Simulation summary

tantalum tungsten oxide TaW$_{3}$O$_{8}$ (space group Pmmm); LDA; calculated band gap 0.0 eV